Calculations on the band of the bend of OH bonded to Hf (the higher in wavenumber of 2 such; one mode per cell) at the reacting site after the step Hf-O-H* + SiMe3(NMe2) → Hf-O-SiMe3* + HNMe2 (earlier: HfCl4 binds at O-H and loses Cl as HCl, then H2O replaces the grafted group's Cl with OH, releasing HCl (three times)) on α-cristobalite SiO2(101) surface with 4.9 single silanol groups per nm² (simulation cell of 1.6 nm²) with rev-vdW-DF2 (remark: such values missed their lab check in r2SCAN+rVV10; another conformer than in r2SCAN+rVV10; the product may have lower forms; less sure, as it couples to atoms that were held) yield an ω_harm of 715 cm^-1.